Simulation summary

C2 dissociation (C2* → 2 C*) on the Si termination of TaSi$_{2}$(10-12) | harmonic transition-state theory on rev-vdW-DF2 (remark: this method missed its lab check on barriers; the surface itself rearranges; the saddle has no imaginary mode on a rigid slab) | log10 of the reverse rate constant in s⁻¹ at 300 °C, per site at unit coverages 6.0
SiBr$_{3}$N(CH$_{3}$)$_{2}$(ads) → N(CH$_{3}$)$_{2}$(ads) + SiBr$_{3}$(ads) on C49-TiSi$_{2}$(021) (Si termination, a < c < b) | harmonic transition-state theory on RPBE//rev-vdW-DF2 (remark: only an estimate, as no saddle converged) | log10 of the reverse rate constant in s⁻¹ at 300 °C, per site at unit coverages -4.1 | log10 γ at 300 °C, γ = reaction probability per gas-surface collision -22.5
Mo(NH)Cl$_{4}$* → Mo(NH)Cl$_{3}$* + Cl* on the Mo/N-terminated β-Mo$_{2}$N(001) surface | harmonic transition-state theory on rev-vdW-DF2 (remark: this method missed its lab check on barriers; the program warned about an electronic state) | log10 of the reverse rate constant in s⁻¹ at 300 °C, per site at unit coverages 4.2
loss of one Br atom from adsorbed SiBr$_{2}$I$_{2}$ to the surface, forming SiBrI$_{2}$* and Br*, on Si-terminated MoSi$_{2}$(112) in the tetragonal phase | harmonic transition-state theory on RPBE//rev-vdW-DF2 (remark: the barrier may be far too high, as the path may not begin at the reactant's lowest pose; the saddle is mainly another motion than the bond's breaking) | log10 of the reverse rate constant in s⁻¹ at 300 °C, per site at unit coverages -3.0 | log10 γ at 300 °C, γ = reaction probability per gas-surface collision -9.3
scission of surface-bound MoO$_{2}$(C$_{2}$H$_{4}$)I into surface-bound MoO$_{2}$I and C$_{2}$H$_{4}$ on Mo(110) | harmonic transition-state theory on rev-vdW-DF2 (remark: this method missed its lab check on barriers; a bond is so stretched that an adsorbate may be little more than its pieces) | log10 of the reverse rate constant in s⁻¹ at 300 °C, per site at unit coverages 3.1
surface reaction NbCl$_{2}$* + H* → NbCl* + HCl* on the Si-terminated NbSi$_{2}$(10-12) surface | harmonic transition-state theory on rev-vdW-DF2 (remark: this method missed its lab check on barriers) | log10 of the reverse rate constant in s⁻¹ at 300 °C, per site at unit coverages 11.1
the reaction Ru(PhEt)(chd)* → Ru(cyclo[CH2CHCHCHCHCH])(PhEt)* + H* on Ru(0001), PhEt: ethylbenzene, chd: 1,3-cyclohexadiene | harmonic transition-state theory on RPBE//rev-vdW-DF2 | log10 of the reverse rate constant in s⁻¹ at 300 °C, per site at unit coverages 0.7 | log10 γ at 300 °C, γ = reaction probability per gas-surface collision -11.8
the reaction Ti(CH3CH(CH2)CH3)Br3* + H* → TiBr3* + CH3CH(CH3)CH3* on Al-terminated Al3Ti(110) | harmonic transition-state theory on rev-vdW-DF2 (remark: this method missed its lab check on barriers; the program warned about an electronic state) | log10 of the reverse rate constant in s⁻¹ at 300 °C, per site at unit coverages 1.5
SiH$_{2}$F$_{2}$* → SiH$_{2}$F* + F* on Rh(211) | harmonic transition-state theory on rev-vdW-DF2 (remark: this method missed its lab check on barriers; a bond is so stretched that an adsorbate may be little more than its pieces; it probably has a faster way to split; only an estimate, as no saddle converged; a reactant or product has no intact minimum) | log10 of the reverse rate constant in s⁻¹ at 300 °C, per site at unit coverages 12.7
loss of one I atom from adsorbed SiBr$_{3}$I to the surface, forming SiBr$_{3}$* and I*, on Si-terminated WSi$_{2}$(112) in the tetragonal phase | harmonic transition-state theory on r2SCAN+rVV10//rev-vdW-DF2 (remark: the same calculation in rev-vdW-DF2 missed its lab check on barriers) | log10 of the reverse rate constant in s⁻¹ at 300 °C, per site at unit coverages -3.0 | log10 γ at 300 °C, γ = reaction probability per gas-surface collision 0.0
elementary step *Co(tmeda)Cl$_{2}$ + *AlI$_{2}$ → *Co(tmeda)Cl + *AlClI$_{2}$ on CoAl(110) (Al/Co-terminated), tmeda: tetramethylethylenediamine | harmonic transition-state theory on r2SCAN+rVV10//rev-vdW-DF2 (remark: the same calculation in rev-vdW-DF2 missed its lab check on barriers; an adsorbate has partly split; the energy of spin polarization is rev-vdW-DF2's; may be too high, as its change with spin is borrowed; the barrier may be far too high, as the path may not begin at the reactant's lowest pose; the slab's lower magnetic state isn't used; further bonds break past the saddle) | log10 of the reverse rate constant in s⁻¹ at 300 °C, per site at unit coverages -6.9
SiI(CH$_{3}$)$_{2}$* → Si(CH$_{3}$)$_{2}$* + I* on Cu(111) | harmonic transition-state theory on rev-vdW-DF2 (remark: this method missed its lab check on barriers) | log10 of the reverse rate constant in s⁻¹ at 300 °C, per site at unit coverages 11.5
reaction SiH4* + Cl* → SiH3* + HCl* on Ni/Si-terminated NiSi(010) (axes b < a < c) | harmonic transition-state theory on r2SCAN+rVV10//rev-vdW-DF2 (remark: the same calculation in rev-vdW-DF2 missed its lab check on barriers; a pose with a barely broken bond is lower) | log10 of the reverse rate constant in s⁻¹ at 300 °C, per site at unit coverages 10.2
surface reaction Ta(C$_{2}$H$_{5}$)Br$_{4}$* + H* → TaBr$_{4}$* + C$_{2}$H$_{6}$* on the Al-terminated Al$_{3}$Ta(110) surface | harmonic transition-state theory on rev-vdW-DF2 (remark: this method missed its lab check on barriers) | log10 of the reverse rate constant in s⁻¹ at 300 °C, per site at unit coverages -4.8